Simulation summary

* TiN(111) with a complete O monolayer in place of the next N and H on 33% of the O sites, reaction O-H* + TiCl4 → O-TiCl3* + HCl (first ligand exchange), 0.93 nm² cell: r²SCAN+rVV10 (remark: a structure isn't fully relaxed) H-Cl distance at the transition state (a bond that the reaction forms) 1.33 Å, Ti-O distance at the transition state (a bond that the reaction forms) 1.86 Å, O-H distance at the transition state (a bond that the reaction breaks) 1.66 Å, Ti-Cl distance at the transition state (a bond that the reaction breaks) 3.19 Å, lower bound on the transition state's imaginary frequency 75 cm-1
* SiO2(101) (α-cristobalite, 4.9 single silanols/nm²), reaction O-AlMeCl* + H → O-AlMe* + HCl (ligand's removal by a hydrogen atom; following O-H* + AlMe2Cl → O-AlMeCl* + CH4; the grafted Al is bonded to one O and one OH of the surface), 1.63 nm² cell: r²SCAN+rVV10 H-Cl distance at the transition state (a bond that the reaction forms) 1.40 Å, Al-Cl distance at the transition state (a bond that the reaction breaks) 2.76 Å
* hydroxylated α-Al2O3(0001) with 15.3 bridging OH per nm², reaction O-H* + WCl6 → O-WCl5* + HCl (first ligand exchange), 1.37 nm² cell: r²SCAN+rVV10 (remark: the saddle covers only a later part of the step) H-Cl distance at the transition state (a bond that the reaction forms) 1.62 Å, W-O distance at the transition state (a bond that the reaction forms) 1.76 Å, O-H distance at the transition state (a bond that the reaction breaks) 1.14 Å, W-Cl distance at the transition state (a bond that the reaction breaks) 3.29 Å